DFT results

melt-quenched amorphous O$_{0.5714}$In$_{0.1429}$Ga$_{0.1429}$Zn$_{0.1429}$, Mn on the Ga site, mean value for the sites sampled | HSE06 (remark: this method missed its lab check; a learned potential made the glass) | unrelaxed charge transition level from E$_{VBM}$, -1 → 0 in the -1 geometry 1.13 eV | vertical CTL (-1 → 0) depth from the CBM 1.56 eV
melt-quenched amorphous O$_{0.7143}$Ta$_{0.2857}$, Cl interstitial, mean value for the sites sampled | HSE06 (remark: this method missed its lab check; a learned potential made the glass) | unrelaxed charge transition level from E$_{VBM}$, 0 → -1 in the 0 geometry 3.49 eV | vertical CTL (0 → -1) depth from the CBM 1.39 eV | unrelaxed charge transition level from E$_{VBM}$, -1 → 0 in the -1 geometry 0.25 eV | vertical CTL (-1 → 0) depth from the CBM 4.63 eV
melt-quenched amorphous O$_{0.625}$Al$_{0.25}$Hf$_{0.125}$, Si on the O site, mean value for the sites sampled | HSE06 (remark: this method missed its lab check; a learned potential made the glass) | unrelaxed charge transition level from E$_{VBM}$, -1 → 0 in the -1 geometry 2.87 eV | vertical CTL (-1 → 0) depth from the CBM 2.86 eV | unrelaxed charge transition level from E$_{VBM}$, -2 → -1 in the -2 geometry 3.04 eV | vertical CTL (-2 → -1) depth from the CBM 2.69 eV
amorphous SiO2, Se on Si's site, mean over sites | HSE06 (remark: this method missed its lab check; a learned potential made the glass; HSE06 spreads holes too much in silica) | unrelaxed charge transition level from E$_{VBM}$, +2 → +1 in the +2 geometry 3.92 eV | vertical CTL (+2 → +1) depth from the CBM 3.58 eV | unrelaxed charge transition level from E$_{VBM}$, +1 → 0 in the +1 geometry 3.05 eV | vertical CTL (+1 → 0) depth from the CBM 4.45 eV | unrelaxed charge transition level from E$_{VBM}$, 0 → +1 in the 0 geometry 0.16 eV | vertical CTL (0 → +1) depth from the CBM 7.34 eV